Calculated properties

When orthorhombic ordered Cd0.5Mg0.25Zn0.25Te (Aem2) is calculated with PBE, the formation energy is -0.6 eV per atom.
When rhombohedral Na2Mg2CO (R3m) is calculated with SevenNet-0 (machine-learned potential), the formation energy is -0.3 eV per atom.
When monoclinic LiV2O4 (P21/m) is calculated with PBE, the formation energy is -2.3 eV per atom.
When BaSnO3 (Imma) (started as Imma) is calculated with PBE (remark: doubtful: it includes the strain energy of another functional's geometry), the formation energy is -2.2 eV per atom.
We ran LDA on orthorhombic MnFePtPd5 (Pmmm) (remark: doubtful: it includes the strain energy of another functional's geometry) and found that its formation energy is -0.1 eV per atom.
When BaSrZr2O6 (R3m) is calculated with rSCAN, the formation energy is -3.6 eV per atom.
When orthorhombic SrHoMn2O6 (Pmn21) is calculated with PBE+U, the formation energy is -2.8 eV per atom.
We ran SevenNet-l3i5 (machine-learned potential) on trigonal Al3N2As (P3m1) (remark: doubtful: it relaxed to a cell whose proportions differ from the given one's by over 8%) and found that its formation energy is -0.8 eV per atom.
When FeB-type YNi is calculated with PBEsol, the formation energy is -0.4 eV per atom.
We ran MS2 on orthorhombic TiVSi4 (Amm2) (remark: doubtful: it includes the strain energy of another functional's geometry) and found that its formation energy is -0.3 eV per atom.
We ran r2SCAN+rVV10 on trigonal Al2YLuO6 (P3m1) (remark: doubtful: it includes the strain energy of another functional's geometry) and found that its formation energy is -3.4 eV per atom.
When MgCdZnS3 (P3m1) is calculated with MACE-MPA-0+D3(BJ) (machine-learned potential), the formation energy is -1.0 eV per atom.
When tetragonal KBaTi2O6 (P4/mmm) is calculated with SevenNet-0 (machine-learned potential), the formation energy is -2.7 eV per atom.
When rhombohedral ordered Sn0.5Ge0.5O (R-3m) is calculated with PBE, the formation energy is -0.7 eV per atom.
We ran PBEsol on cubic MoGa7 (Fm-3m) and found that its formation energy is 0.1 eV per atom.
We ran PBE on cubic BaMnWSiO6 (F-43m) (remark: doubtful: it includes the strain energy of another functional's geometry) and found that its formation energy is -1.8 eV per atom.
When hexagonal titanium nitride (P63/mmc) is calculated with SCAN (remark: doubtful: it includes the strain energy of another functional's geometry), the formation energy is -1.9 eV per atom. In experiments on TiN (fcc, Fm-3m), the formation enthalpy is -338 kJ/mol, or -1.752 eV/atom.
We ran PBE on tetragonal TbFe4Al2 (P42/mnm) and found that its formation energy is -0.1 eV per atom.
We ran LDA on KNbS3 (R3m) and found that its formation energy is -1.1 eV per atom.
We ran PBE+D3 on orthorhombic ordered CdSe0.5Te0.5 (C222) (C222 order) and found that its formation energy is -0.5 eV per atom.
We ran optB88-vdW on AgCu5Sn2 (Pm) (remark: doubtful: it includes the strain energy of another functional's geometry) and found that its formation energy is 0.2 eV per atom.
When trigonal TiSnS4 (P-3m1) is calculated with PBE (remark: doubtful: it includes the strain energy of another functional's geometry), the formation energy is -0.8 eV per atom.
When trigonal ReSSe (P3m1) is calculated with PBE+D3(BJ), the formation energy is -0.2 eV per atom.
When tetragonal ordered In0.75Ga0.25Te (I422) is calculated with PBE, the formation energy is -0.2 eV per atom.
We ran PET-OMat-S (machine-learned potential) on rhombohedral ordered In0.4Ga0.4Al0.2P (R3m) and found that its formation energy is -0.4 eV per atom.
We ran MACE-MPA-0 (machine-learned potential) on trigonal K2AgI3 (P-3m1) and found that its formation energy is -1.2 eV per atom.
When cadmium gallate spinel is calculated with SevenNet-0+D3(BJ) (machine-learned potential), the formation energy is -1.7 eV per atom. In experiments on it, the formation enthalpy is -324.1 kcal/mol (298 K).
We ran SevenNet-0 (machine-learned potential) on hexagonal ordered InAl0.5Ga0.5O3 (P-6m2) and found that its formation energy is -2.0 eV per atom.
We ran MACE-MPA-0 (machine-learned potential) on Ba8Bi2AsP (Amm2) and found that its formation energy is -0.8 eV per atom.
When ReMoO6 (Pmm2) is calculated with WC, the formation energy is -1.9 eV per atom.
When tetragonal ordered Hg0.8Zn0.2Se0.2Te0.8 (I-4) is calculated with PBE, the formation energy is -0.3 eV per atom.
When hexagonal W2MoN3 (P-6m2) is calculated with SevenNet-l3i5 (machine-learned potential), the formation energy is -0.2 eV per atom.